formula & symmetry & case & theory & remark & result \\
\hline
SiO₂/GaN system (polar GaN orientations) & - & Ga atom (bonded to 3 N at 1.87 to 1.88 Å; 2.4 Å from the defect's centre; 5.7 Å into the GaN from the interface at the Ga face (0001) of GaN) (the lower in binding energy of 2 such) at an N vacancy (charge +3; 5.9 Å into the GaN from the interface at the N face (000-1) of GaN) in a stack & HSE06 ΔSCF & atoms' shifts narrowly missed their lab check; one small model of the interface; not converged with the cell's size & E_B(Ga 2p, with defect) − E_B(Ga 2p, same atom without defect) 1.84 eV \\
amorphous In-Ga-Zn-O (In:Ga:Zn = 1:3:6) & - & Ga atom (neighbours O at 1.83, 1.88 and 1.94 Å; H at 1.57 Å; nearest metal Zn at 3.04 Å; 1.57 Å from the defect) at an O vacancy holding one H (charge -1; as H on metal; the missing O was bonded to 1 Ga and 3 Zn; nearest metals Zn at 1.4 Å, Zn at 1.4 Å, Zn at 1.6 Å, Zn at 3.4 Å and Zn at 3.4 Å) & HSE06 ΔSCF on r2SCAN geometries & not checked against measurements; a learned potential made the glass; metals trap two of the electrons, and in HSE06 such forms are almost never as stable as charge +1; without the cell's charged background, about 0.2 eV higher per unit of positive charge & XPS chemical shift ΔE_b of the Ga 2p level relative to its mean in the defect-free film -0.25 eV \\
wurtzite GaN & P63mc & interstitial N next to interstitial N, charge 0, atom: Ga with 5 N at 1.98 to 2.04 Å, 2.0 Å from the defect & PBEsol ΔSCF on r2SCAN geometries & such values missed their lab check, which had only other elements & Ga 2p core-level shift relative to the perfect crystal -0.29 eV \\
monoclinic Ga₂O₃ & - & Pb_{Ga}, charge +1, on the Ga site with 6 O at 1.94 to 2.07 Å, atom: Ga with 4 O at 1.82 to 1.86 Å, 3.4 Å from the defect & PBEsol ΔSCF on r2SCAN geometries & such values missed their lab check, which had only other elements & gallium 2p core-electron binding energy minus its value at the same site in the defect-free lattice 0.42 eV; Ga 2p core-level binding energy shift relative to the average over Ga sites in the perfect crystal 0.49 eV \\